First-principles data

Mg2CdO3 (C2/c) was studied in ωB97X, where its calculated energy band gap equals 8.01 eV.
Within PET-OMat-S (machine-learned potential), the point defect Se(Cl) in Tl₂TiFCl₄ (P4/mmm) (site fraction 1/16) is found to have a ΔE_sub of 1.34 eV.